Simulation summary

[r2SCAN+rVV10] CaAg(010) on TiW(111) [bcc (111)]: separation work = 2.43 J/m², shortest interfacial contact distance = 2.92 Å, contact potential V_c = -1.54 eV
[r2SCAN+rVV10] AgInSe2(110) on Ba2CaWO6(112): separation work = 0.75 J/m², shortest interfacial contact distance = 2.08 Å, interface dipole potential step ΔV = 1.36 eV
[r2SCAN+rVV10] bilayer of NbCrSe5 (remark: this method failed a lab check: work of separation): interfacial work of separation = 0.435 J/m²
[r2SCAN+rVV10] Cmcm InBr(010) on P42/mnm GeO2(100): separation work = 0.35 J/m², shortest interfacial contact distance = 3.04 Å, interface dipole potential step ΔV = -1.38 eV
[r2SCAN+rVV10] Fm-3m Pt(110) on Fm-3m Mg2Si(111) (remark: this method failed a lab check: work of separation): separation work = 3.83 J/m²
[r2SCAN+rVV10] TaC(100) on Cs2O(0001) (remark: this method failed a lab check: work of separation): separation work = 0.46 J/m²
[r2SCAN+rVV10] LaTe(100) on hexagonal MoS2(0001) (remark: this method failed a lab check: work of separation): separation work = 0.70 J/m²
[r2SCAN+rVV10] cubic LaAlO3(110) on Gd3BiO3(20-1): separation work = 1.87 J/m², shortest interfacial contact distance = 2.17 Å, interface dipole potential step ΔV = -1.59 eV
[r2SCAN+rVV10] Co3O4(100) on BaO(100): separation work = 2.07 J/m², shortest interfacial contact distance = 1.82 Å, interface dipole potential step ΔV = 2.21 eV
[r2SCAN+rVV10] InGaAs2(100) [zincblende (110)] on InP(110): separation work = 1.64 J/m², shortest interfacial contact distance = 2.37 Å, interfacial dipole shift = 0.09 eV
[r2SCAN+rVV10] W(110) on ZnF2(110) (rutile structure) (remark: this method failed a lab check: a work of adhesion's change between two substrates): ideal work of separation (W_sep) = 1.00 J/m², work of adhesion (capped at twice the metal surface energy) = 1.00 J/m², wetting angle = 138 deg
[r2SCAN+rVV10] Fm-3m ThGe(100) on Cmc21 BaZnF4(010) (remark: this method failed a lab check: work of separation): separation work = 0.86 J/m²
[r2SCAN+rVV10] Li2O(111) on PbO(100): separation work = 0.29 J/m², shortest interfacial contact distance = 2.91 Å, interface dipole potential step ΔV = -0.28 eV
[r2SCAN+rVV10] P2/c InTaO4(110) on Pbcn MgTe2O5(001): separation work = 0.78 J/m², shortest interfacial contact distance = 2.09 Å, interface dipole potential step ΔV = 0.95 eV
[r2SCAN+rVV10] AgMg(110) on a Hf-terminated orthorhombic perovskite-type SrHfO3(101) substrate (remark: this method failed a lab check: a work of adhesion's change between two substrates): ideal work of separation (W_sep) = 1.09 J/m², work of adhesion (capped at twice the metal surface energy) = 1.09 J/m², wetting angle = 90 deg
[r2SCAN+rVV10] BaNb7O9(001) on Na4OI2(001) (remark: this method failed a lab check: work of separation): separation work = 0.40 J/m²
[r2SCAN+rVV10] Be(0001) on a delafossite-type PtCoO2(01−12) substrate (remark: this method failed its lab check): ideal work of separation (W_sep) = 2.88 J/m², work of adhesion (capped at twice the metal surface energy) = 2.88 J/m², wetting angle = 64 deg
[r2SCAN+rVV10] AlAs(110) on InSb(110): separation work = 0.65 J/m², shortest interfacial contact distance = 2.67 Å, interface dipole potential step ΔV = 0.21 eV
[r2SCAN+rVV10] Ir(111) on GaS(0001) (remark: this method failed a lab check: work of separation): separation work = 0.79 J/m²
[r2SCAN+rVV10] SrCaSn(001) on KLaS2(10-11): separation work = 0.72 J/m², shortest interfacial contact distance = 2.77 Å, interface dipole potential step ΔV = 0.58 eV
[r2SCAN+rVV10] Ba(110) on In2O3(01−12) (corundum structure) (remark: this method failed its lab check): ideal work of separation (W_sep) = 2.32 J/m², work of adhesion (capped at twice the metal surface energy) = 0.80 J/m², wetting angle = 0 deg
[r2SCAN+rVV10] CaTa4O11(11-20) on SiGe(110): separation work = 1.22 J/m², shortest interfacial contact distance = 1.66 Å, interface dipole potential step ΔV = -0.57 eV
[r2SCAN+rVV10] Ge2ON2(110) on InGa3N4(010) [wurtzite (11-20)]: separation work = 2.56 J/m², shortest interfacial contact distance = 1.85 Å, interface dipole potential step ΔV = 0.44 eV
[r2SCAN+rVV10] t-ZrO2(100) on Mg2Ge(110): separation work = 1.59 J/m², shortest interfacial contact distance = 1.92 Å, interface dipole potential step ΔV = -1.77 eV
[r2SCAN+rVV10] Pt(001) on Hf-ended SrHfO3(101) (orthorhombic perovskite structure) (remark: this method failed a lab check: a work of adhesion's change between two substrates): ideal work of separation (W_sep) = 1.84 J/m², work of adhesion (capped at twice the metal surface energy) = 1.84 J/m², wetting angle = 105 deg
[r2SCAN+rVV10] SrCu2O2(100) on HfS2(0001): separation work = 0.72 J/m², shortest interfacial contact distance = 2.19 Å, interface dipole potential step ΔV = -1.40 eV
[r2SCAN+rVV10] GaS(0001) on Cd2GeAs4(100): separation work = 0.30 J/m², shortest interfacial contact distance = 3.34 Å, interface dipole potential step ΔV = -0.21 eV
[r2SCAN+rVV10] P-4m2 Ga2AsP(100) [zincblende (110)] on P4/nmm LaOF(100): separation work = 1.52 J/m², shortest interfacial contact distance = 1.91 Å, interface dipole potential step ΔV = 2.66 eV
[r2SCAN+rVV10] P-6m2 WN(10-10) on Fd-3m LuRh2(110): separation work = 3.13 J/m², shortest interfacial contact distance = 2.02 Å, contact potential V_c = 1.48 eV
[r2SCAN+rVV10] P42/mnm TiO2(110) on I41/amd HfSiO4(100): separation work = 0.77 J/m², shortest interfacial contact distance = 2.08 Å, interface dipole potential step ΔV = 0.48 eV
[r2SCAN+rVV10] AuSn4(110) on Na2S(110) (remark: this method failed a lab check: work of separation): separation work = 0.57 J/m²
[r2SCAN+rVV10] AlInAs2(112) [zincblende (110)] on CuInSe2(110), fit 2: separation work = 1.34 J/m², shortest interfacial contact distance = 2.35 Å, interfacial dipole shift = -0.12 eV